Calculated properties

crystal & space group & system & functional & average volume per atom [A^3/atom] \\
\hline
cubic magnesium germanide & - & - & r²SCAN+rVV10 & 21.4 \\
Al$_{7}$TaSi$_{16}$O$_{48}$ & #1 & without spin polarization & r²SCAN+rVV10 & 12.0 \\
In$_{2}$ScTe$_{4}$ & #166 & - & rev-vdW-DF2 & 34.2 \\
BiInS2 & P21/m & - & r²SCANh & 26.7 \\